Simulation summary

Formula & Space group & Theory & Remark & Result \\
\hline
Cs2SrHgF6 & Fm-3m & r2SCAN & - & energy above the convex hull 25 meV atom⁻¹; cohesive energy E_c 3.82 eV per atom; mass per unit volume 5.44 g/cm^3; ΔE_f with SOC -2.928 eV per atom \\
cerium americium oxide Ce5Am2O13 & R3m, No. 160 & r2SCAN & Three compounds that might be among its lowest competing phases, Ce3AmO6 (structure by analogy, space group P1, with 40 atoms in its primitive cell), Ce5Am3O12 (structure by analogy, space group I2_12_12_1, with 40 atoms in its primitive cell) and Ce5Am11O24 (structure by analogy, space group P1, with 40 atoms in its primitive cell), went uncalculated, so the energy above the hull may be too low & energy above the convex hull 13 meV atom⁻¹ \\